Calculated properties

Ge on Ga's site near the interface of amorphous HfO2 on amorphous InGa3Zn2O8 (3.3 Å into the amorphous InGa3Zn2O8 from interface 1) was studied in HSE06 (remark: one site in one model; shallow levels aren't counted; includes a wider rearrangement of the stack), where its stable charge state q for any EF in the a-InGa₃Zn₂O₈ gap equals 1 e.